[DFT-r2SCAN] AuGa2 (Fm-3m), (110) surface, ending in half a plane of AuGa2 over AuGa2: work function φ = 4.41 eV
[DFT-r2SCAN] Hg(OH)F (P212121), (100) surface, ending in half a plane of Hg over H, from the bulk band edges: E_vac − E_CBM = 4.98 eV
[DFT-HSE06] CaVO2 (10-14) surface (R-3m), terminated by CaVO2 over CaVO2, from the bulk band edges: E_vac − E_VBM = 2.35 eV
[DFT-r2SCAN] Hf2Ga (I4/mcm), dilute Mn impurity (remark: it replaces Ga): dissolution enthalpy under solute-saturated conditions = 0.49 eV, volume change = -0.5 Å³ per solute atom, magnetic moment m of the solute = 3.2 μB
[DFT-HSE06] InGeSe (R-3m), In vacancy (V_In) (remark: further charges may be stable): (−1/0) acceptor level above the valence band = 0.02 eV, (−1/0) acceptor level below the conduction band = 0.72 eV
[r²SCAN+rVV10] α-Mg3Bi2 (P-3m1), (0001) surface, ending in Mg over Bi, from the bulk band edges: E_vac − E_VBM = 3.45 eV
[DFT-HSE06] CoAuF6 (-212) surface (P-1), terminated by a half-occupied layer of F over a half-occupied layer of F and F, from the bulk band edges: E_vac − E_VBM = 10.65 eV
[DFT-r2SCAN] Sc4Pt5In (100) surface (P4/mmm), terminated by Sc4In over 5 Pt and, on the other side, terminated by 5 Pt over Sc4In: average surface formation energy = 1.85 J/m², isotropic part of the mean tensile surface stress = 1.4 N/m
[DFT-HSE06] SiC (silicon carbide), B–vacancy pair moving on the Si sublattice, 4H, q = -2, unpaired electrons: 3 (remark: this method missed its lab check): Em in the (0 0 1) plane = 3.39 eV
[r²SCAN+U+rVV10] NiSb2F12 (nickel(II) hexafluoroantimonate) (P-1), (011) face, terminated by F over F and F: μ_loc (topmost Ni atoms) = 1.76 μB
[r²SCAN+rVV10] Cs3SbO3 (100) surface (P213), terminated by O over Cs, SbO and O: offset of occupied surface levels above the VB edge = 0.64 eV, empty surface state depth below EC = 0.69 eV, half the trace of the surface stress tensor (tensile positive) = 0.3 N/m
[r²SCAN with HSE06 band edges] K5Y2Si4O13F (P21/m), F-on-O antisite (F_O), 2e site at (0.72, 0.25, 0.49), most favorable growth conditions for the defect: defect formation energy with EF halfway between the VBM and CBM = 0.17 eV